DFT results

| Formula | System | Method | Remark | a_iso(¹⁴N) [MHz] | ¹⁴N anisotropic hyperfine constant b (A∥ = a + 2b) [MHz] |
|---|---|---|---|---|---|
| h-boron nitride | C substitutional on N (CN), at the measured lattice, charge 0, spin 1/2, about D3h symmetry, nucleus: N with 3 B at 1.44 to 1.45 Å, 4.35 Å from the atom with the most spin, mean of 3 alike | r2SCAN on HSE06 geometries | in a test radical the isotropic part was over 25% off the all-electron value | 0.60 | 0.44 |